| Compound | Case | Functional | Remark | Result |
|---|---|---|---|---|
| α-cristobalite SiO₂(101) slab bearing 4.9 single silanols (≡Si-OH) per square nanometer of surface | band of the O-H stretch of OH bonded to Si (4 modes per cell), cell covering 1.6 square nanometres | PBEsol | such values missed their lab check in r2SCAN+rVV10 | harmonic wavenumber (intensity-weighted mean) 3592 cm-1 |
| silicon | fluorine–gallium complex (Fᵢ–Ga(Si)), charge 0, C1 symmetry, local vibrational mode: the only one, mainly a stretch of Si-F | RPBE at r²SCAN's lattice | - | harmonic wavenumber (64-site cell, one k-point) 686 cm-1 |
| β-Si₃N₄(0001) with surface densities of 6.0 nm⁻² for NH₂ and 6.0 nm⁻² for NH | band of the Si-N stretch of NH2 bonded to Si (mixed with the motion of the slab's own bonds; one mode per cell) at the reacting site after the step N-H* + Hf(NMe2)4 → N-Hf(NMe2)3* + HNMe2, cell covering 1.5 square nanometres | PBEsol | such values missed their lab check in r2SCAN+rVV10; the product may have lower forms | harmonic wavenumber 847 cm-1 |
| hydroxylated α-Al2O3(0001), with 15.3 bridging OH per nm² | band of the rock of CH3 bonded to C (the higher in wavenumber of 2 such; 3 modes per cell) at the reacting site after the step O-H* + Hf(MeCp)2Me(OMe) → O-Hf(MeCp)2(OMe)* + CH4, 1.4 nm² cell | r²SCAN+rVV10 | such values missed their lab check in r2SCAN+rVV10; the product may have lower forms | harmonic wavenumber (intensity-weighted mean) 1036 cm-1; harmonic wavenumber with D in place of H 823 cm-1 |
| hydroxylated monoclinic HfO₂(-111) slab carrying 2.3 bridging and 2.3 terminal OH groups per square nanometer | band of the O-H stretch of hydrogen-bonded OH bonded to two Hf (one mode per cell) at the reacting site after the step O-H* + SiMe2(NMe2)2 → O-SiMe2(NMe2)* + HNMe2, cell covering 1.3 square nanometres | PBEsol | such values missed their lab check in r2SCAN+rVV10; the product may have lower forms | harmonic wavenumber 3346 cm-1 |